Simulation summary

With ωB97M-V/SMD//B3LYP-D4, we obtain for the first transition state in the aqueous cleavage of the Hf-O bond of HfF3-OHf(OH)3 (a cluster model of HfO2) by HF (3 further explicit waters, etchant at 1 mol/L, a path on which the metal first binds the new group; at this point: Hf-F forms and H transfer) a Wiberg bond index of the Hf–O bond to the leaving group of 0.48, a net atomic charge of the hafnium centre from intrinsic atomic orbitals of 1.95 e, an IAO-derived partial atomic charge on the O being displaced of -0.81 e and a Wiberg bond order of the Hf–F bond being formed of 0.04. With r2SCAN with a full core hole, we obtain for an O atom (neighbours Ga at 1.85 Å (which has 4 O), Zn at 1.86 Å (4 O), In at 2.06 Å (5 O); 2.32 Å from the defect) at an O vacancy (charge +2; the missing O was bonded to 1 In, 2 Ga and 1 Zn; nearest metals In at 2.3 Å, Zn at 2.4 Å, Ga at 2.6 Å, Ga at 2.7 Å and Ga at 3.1 Å) in amorphous In-Ga-Zn-O (In:Ga:Zn = 3:2:1) (remark: such values missed their lab check; a learned potential made the glass) a chemical shift of the O K absorption edge onset vs. the same atom with the defect absent of -0.02 eV and a shift in the center of gravity of the O K-edge absorption relative to the same atom without the defect of -0.17 eV. Calculations on a C atom (bonded to 2 H, O and C; C-O 1.41 Å, C-C 1.52 Å; one of 3 alike) of intact adsorbed Ti(OEt)4 on hydroxylated α-Al$_2$O$_3$(0001) (15.3 bridging OH/nm²) (coverage 0.73 per nm²) with r2SCAN+rVV10 yield a bond distance R(C–H) of 1.10 Å and a z coordinate relative to the highest non-hydrogen atom of the slab without adsorbate of 3.2 Å. With r2SCAN with half a core hole, we obtain for an O atom (neighbours Ga at 1.83 Å (which has 4 O), Zn at 1.93 Å (4 O), Zn at 1.97 Å (5 O)) in amorphous Ga-Zn oxide (Ga:Zn = 1:1) (defect-free, quenched sample 1, 1 eV broadening, energy scale calibrated to ZnO's measured peak) (remark: not checked against measurements; a learned potential made the glass) a X-ray absorption cross-section σ at O K-edge peak 1 of 2 of 1.25 Mb and a σ$_{abs}$ at O K-edge peak 2 of 2 of 1.17 Mb.